Simulation summary

crystal	theory	energy from the start [eV]
Si: silicon with 2 As added and 3 Si removed, structure 488c4a	PBEsol	0.57